{"formula": "kukharenkoite Ba₂C₃CeFO₉", "xc": "DFT-HSE06", "theoretical least direct gap [eV]": 4.75}
{"formula": "Co₂H₃Mo₂NaO₁₀", "sg": "C2/m, No. 12", "xc": "r2SCAN+U", "theoretical least direct gap [eV]": 3.22}
{"formula": "Be₂CaRb₂Se₄", "sg": "C2/m, No. 12", "xc": "DFT-HSE06", "theoretical least direct gap [eV]": 3.37, "theoretical band gap with spin-orbit coupling [eV]": 3.29}
{"formula": "Fr2TlSbBr6", "sg": "Fm-3m", "xc": "DFT-HSE06", "theoretical least direct gap [eV]": 1.33, "theoretical band gap with spin-orbit coupling [eV]": 0.70, "theoretical least direct gap with spin-orbit coupling [eV]": 0.70}